First-principles data

balanced reaction Mo(CH$_2$CHCH$_2$)$_4$(g) + 12 HCOOH(g) ⟶ Mo(s) + 22 H$_2$(g) + 24 CO(g) by CCSD(T) with measured sublimation enthalpies -> reaction enthalpy at 298 K 15.68 eV
reaction Ru(EtCp)(dmpd)(g) + 2 (CH3)3CNH2(g) → Ru(s) + 10 C2H4(g) + 2 HCN(g), dmpd: 2,4-dimethylpentadienyl by ωB97M-V with measured sublimation enthalpies (remark: this method missed its lab check) -> reaction enthalpy at 298 K 9.39 eV